formula, space group, theory, remark, result
cubic YMgAl, "F-43m, cubic", r²SCAN, -, crystallographic density Dx 2.87 g/cm³; energy relative to competing phases 229 meV/atom; cohesive energy (E_coh) 3.28 eV per atom; density of states at the Fermi energy 0.00 per eV per atom
NbVO4, Cmmm, r2SCAN+U, -, atomic volume 11.1 A^3/atom
orthorhombic MgCdMn2O4, "Cmmm, orthorhombic", PBE+U, -, calculated bandgap energy 1.08 eV
trigonal SrCrTeO6, "P312, trigonal", r²SCAN, the magnetic order is undecided, net magnetization 0.22 μ_B/atom